DFT results

formula  space group  system  functional  density of states within about 0.4 eV of the Fermi energy [states/eV per atom]
cubic Ba4Pd3  I-43d  -  BEEF-vdW  0.572
β′-Mg9Si5  -  lithium on the silicon site (Li_Si) (site 2 of 3), 1 in 10  PBEsol  0.251